Simulation summary

Compound	Case	Functional	Shortest Ge-N distance (centre to ligand) [Å]	Longest Ge-N distance (centre to ligand) [Å]	Intrinsic atomic orbital charge on the central Ge [e]	Bader charge on the central Ge [e]
gaseous Ge(guan)2	guan: N,N'-diisopropyl-2-dimethylamidoguanidinato	PBE0-D3(BJ)	1.979	2.405	0.53	1.17